Calculations on tetragonal Cs2SnCl4IBr (space group I4mm) with LAK yield an energy of mixing from Cs2SnCl4Br2 and Cs2SnCl4I2 in the I4/mmm structure of 4.704 meV/atom.